First-principles data

[r2SCAN+U+rVV10] CoInTeO5 (P2_1/m): formation energy from the elements = -1.4 eV atom⁻¹